DFT results

Within r2SCAN meta-GGA, Pt$_{3}$K$_{4}$O$_{8}$ in R$\bar{3}$m is found to have a mass that the first step gives off as O2 of 2.9 %.
Within r2SCAN+rVV10, marcasite lithium superoxide (species: O2, start: crystal) is found to have a mass that the first step gives off as O2 of 41.1 %.
Within r2SCAN meta-GGA, Na5TlO4 in Pmmn is found to have a mass that the first step gives off as O2 of 4.2 %.
dirubidium chromate in P$\bar{3}$m1 was studied in r2SCAN+U, where its mass that the first step gives off as O2 equals 5.6 %.
Within r2SCAN+U, Co$_{4}$BaRa$_{3}$O$_{12}$ in Pmm2 is found to have a mass that the first step gives off as O2 of 1.3 %.
Within r2SCAN+U, lithium nickel dioxide in C2 is found to have a mass that the first step gives off as O2 of 8.2 %.
Within r2SCAN meta-GGA, Cu8(AsPO7)(P2O7)3 in P1 is found to have a mass that the first step gives off as O2 of 0.4 %.
Na$_{2}$BaO$_{4}$ in C2/m was studied in r2SCAN meta-GGA, where its mass that the first step gives off as O2 equals 6.5 %.
potassium metaplumbate in Cmc2$_{1}$ was studied in r2SCAN meta-GGA, where its mass that the first step gives off as O2 equals 3.2 %.
Bi$_{2}$SrBa$_{3}$O$_{9}$ in P$\bar{3}$m1 was studied in r2SCAN meta-GGA, where its mass that the first step gives off as O2 equals 1.1 %.
Fe$_{2}$NdBaO$_{5}$ in P4/mmm was studied in r2SCAN+U, where its mass that the first step gives off as O2 equals 1.5 %.
K$_{3}$VO$_{8}$C in Cm was studied in r2SCAN meta-GGA, where its mass that the first step gives off as O2 equals 10.4 %.